First-principles data

Task: estimate the r2SCAN+U+rVV10 result for W2NiO7 [#205].
Answer: largest local moment 1.72 Bohr magnetons, magnetic polarization J 0.00 T and energy gain of the FM state over the most stable alternative spin configuration -3 meV per magnetic atom

Q: What does r²SCAN give for In8AgCr [#221]?
A: The largest local moment is 3.35 Bohr magnetons, the magnetic polarization J is 0.00 T, the spin polarization ratio at the Fermi energy (absolute value) is 0.00 % and the energy gain of the FM state over the most stable alternative spin configuration is -19 meV per magnetic atom.